Computed values

Calculations on a neutral In-on-Sb antisite (site 1 of 3) in In3Al4As4Sb3 (space group Cm) (42-atom cell) with DFT-PBEsol (remark: doubtful: the moment doesn't fit the electron count, so bands are partly filled on this k-mesh) yield a total spin magnetic moment of the cell of 1.111 Bohr magnetons and a maximum spin magnetic moment on a single atom of 0.120 Bohr magnetons.

Calculations on the (11-20) facet of rhombohedral Y4RuCu2Zn (space group R-3m, #166) (4.9 Å thick film) with DFT-HSE06 yield a theoretical band-gap energy of 0.00 eV.

Calculations on the (10-10) surface of Sc3Zn4Si2 (space group P-62m) (22.2 Å film) with HISS (remark: doubtful: it includes the strain energy of another functional's geometry) yield a surface energy γ of 1.60 J/m².

Calculations on Zn2Au10Ga9Sb9 (space group P3) (far pair) with AM05 yield a N(E) within ~0.4 eV of EF of 0.369 states/eV per atom.

Calculations on S substituting for O (next to 4 V) in V2Si2O7 (space group Fd-3m) (1 in 28) with DFT-HSE06 yield a theoretical widest DOS gap near the Fermi level EF of 2.813 eV, a theoretical electronic gap between occupied and empty levels of 2.813 eV, a total spin magnetic moment of the cell of 16 Bohr magnetons and a maximum spin magnetic moment on a single atom of 1.694 Bohr magnetons.

With DFT-r2SCAN, we obtain for Au_Pd× (site 1 of 3) in orthorhombic Pd5AuAg2 (space group Pbam, #55) (vs. pure elements, 32 atoms/cell) a defect formation enthalpy ΔHf of -0.12 eV.

With MS0, we obtain for Sn substituting for Al in RuNiGaAl (space group Pmmm) (1 in 8) a N(E) within ~0.4 eV of EF of 0.335 states/eV per atom.

With revPBE0, we obtain for monoclinic ordered Sc0.25In0.25Ga0.5N (space group C2/m, #12) a theoretical widest DOS gap near the Fermi level EF of 3.394 eV and a theoretical electronic gap between occupied and empty levels of 3.394 eV.

With DFT-PBEsol, we obtain for the (110) facet of half-Heusler YbPdBi (7.0 Å thick film) a theoretical band-gap energy of 0.00 eV.

With DFT-r2SCAN, we obtain for Ti_Mn (14-fold site) in tetragonal Mn3Au4 (space group I4/mmm, #139) (1 out of 15) (remark: not the ground state) a N(E) within ~0.4 eV of EF of 0.378 states/eV per atom, an electron spin polarization in an energy window around EF of -13.51 %, a total spin magnetic moment of the cell of 59.92 Bohr magnetons and a maximum spin magnetic moment on a single atom of 4.290 Bohr magnetons.

With DFT-r2SCAN, we obtain for β-LaYbS3 a bulk modulus B0 of 80 GPa.

With DFT-HSE06, we obtain for rhombohedral K2SrBe2F8 (space group R-3m, #166) a lattice parameter along the a axis of 5.437 Å and a unit-cell parameter c of 20.57 Å.

With DFT-r2SCAN, we obtain for V_Nb× (site 2 of 3) in monoclinic Ti4Nb3 (space group P21/m, #11) (28-atom host supercell) a N(E) within ~0.4 eV of EF of 1.383 states/eV per atom.

With DFT-PBEsol, we obtain for monoclinic La3Pt4Ge2 (space group C2/m, #12) a lattice parameter along the a axis of 11.13 Å, a unit-cell edge length b of 4.321 Å and a unit-cell parameter c of 8.623 Å.

With DFT-r2SCAN, we obtain for a neutral W vacancy (site 2 of 2) in W2Rh3Co3 (space group P-6m2) (24-atom cell) a N(E) within ~0.4 eV of EF of 0.670 states/eV per atom, an electron spin polarization in an energy window around EF of -30.38 %, a total spin magnetic moment of the cell of 12.3 Bohr magnetons and a maximum spin magnetic moment on a single atom of 1.686 Bohr magnetons.

With SevenNet-l3i5 (machine-learned potential), we obtain for the (100) facet of tetragonal AgZn2AlSe4 (space group I-42m, #121) (8.6 Å thick film) a surface energy γ of 0.54 J/m².

Calculations on Zn_Pb in rock-salt lead selenide (space group Fm-3m, #225) (1 out of 16) with DFT-HSE06 (remark: doubtful: it includes the strain energy of another functional's geometry) yield a substitution energy of 0.27 eV.

Calculations on the (10-10) facet of hexagonal Y6MnSn2 (space group P-62m, #189) (7.0 Å thick film) with DFT-r2SCAN yield a surface energy γ of 1.11 J/m².

Calculations on Ba2AuO2F (space group R-3m) with TASK yield a theoretical band-gap energy of 3.60 eV.

Calculations on the (110) facet of tetragonal Ca4ZnAl (space group P4/mmm, #123) (7.8 Å thick film) with DFT-r2SCAN yield a WF of 3.05 eV.

Calculations on tetragonal NiZnGa (space group P42/mmc, #131) with DFT-r2SCAN yield a heat of formation of -0.28 eV/atom.

Calculations on Ag substituting for Al (4-fold site) in Bi2Al4O9 (space group Pbam) (1 in 8) with DFT-PBEsol yield a substitution energy of 9.18 eV.

Calculations on the (010) facet of monoclinic CuGeSiP3 (space group Cm, #8) (7.5 Å thick film) with DFT-r2SCAN yield a CBM depth below vacuum of 5.14 eV.

Calculations on the (110) facet of orthorhombic Ta2CN (space group Cmc21, #36) (12.4 Å thick film) with PET-OMat-S (machine-learned potential) yield a surface energy γ of 2.62 J/m².